{"formula": "F on O's site in amorphous InGaZnO4 of low density (4.75 g/cm³)", "case": "at an O site originally bonded to Ga at 1.82 Å, In at 2.15 Å, In at 2.16 Å, Fermi level at the conduction band minimum, against ½F2 and ½O2", "xc": "HSE", "remark": "a learned potential made the glass; not checked against measurements; one site in one model; includes a lasting rearrangement of the glass", "formation energy (charge -1) [eV]": -0.45}
{"formula": "Rh(CH3)(CO)2 on the (111) surface of rhodium", "xc": "RPBE//rev-vdW-DF2", "remark": "the same calculation in rev-vdW-DF2 missed its lab check", "formation energy (against Rh(s), CH4(g), H2O(g) and H2(g)) [eV]": 4.22}
{"formula": "cyclic adsorbate cyclo[C(CCH)CHCHCHCH] on a Mo(110) slab", "xc": "RPBE//rev-vdW-DF2", "remark": "the same calculation in rev-vdW-DF2 missed its lab check", "formation energy (against CH4(g) and H2(g)) [eV]": 7.60}
{"formula": "CHOH on the (0001) surface of ruthenium", "xc": "rev-vdW-DF2", "remark": "this method missed its lab check; some starts fell apart, so it may be short-lived", "formation energy (against CH4(g), H2O(g) and H2(g)) [eV]": 1.15}
{"formula": "adsorbed PF on Si-terminated tetragonal MoSi2(112)", "xc": "rev-vdW-DF2", "remark": "this method missed its lab check", "formation energy (against HF(g), PH3(g) and H2(g)) [eV]": -1.01}
{"formula": "MeCp adsorbed on Ir(111) precovered with 5.6 CO per nm²", "case": "1.61 nm² cell", "xc": "RPBE//rev-vdW-DF2", "remark": "the same calculation in rev-vdW-DF2 missed its lab check on clean surfaces", "formation energy (against CH4(g) and H2(g)) [eV]": 7.22}